DFT results

K2Hf(PO4)2 in P-3, #147 was studied in HSE06 hybrid DFT, where its calculated minimum direct energy gap equals 6.84 eV, its calculated E_gap with SO coupling equals 6.78 eV and its calculated minimum direct band gap with spin-orbit coupling equals 6.83 eV. CoRh2IrO8 in P2/m, #10 was studied in r2SCAN+U, where its volume scaling exponent of the magnetic moment equals 10.6 and its inverse volume compressibility equals 242 GPa. Cs3Ca2PaSe6 in C2/m was studied in r2SCAN with spin–orbit coupling, where its hole-band spin splitting equals 0.00 meV, its spin-splitting parameter α of the valence band equals 0.00 eV Å, its conduction-band spin splitting equals 0.00 meV and its spin-splitting strength α in the conduction band equals 0.00 eV Å. Nb2Cr4Si5 in Ibam, #72 was studied in r2SCAN meta-GGA, where its per-atom electron population of the occupied Nb(4d) states equals 4.5, its centroid of the occupied Nb 4d PDOS (E_F = 0) equals -2.92 eV, its per-atom electron population of the occupied Cr(3d) states equals 5.3, its centroid of the occupied Cr 3d PDOS (E_F = 0) equals -2.33 eV, its per-atom electron population of the occupied Si(3p) states equals 2.8 and its centroid of the occupied Si 3p PDOS (E_F = 0) equals -4.33 eV.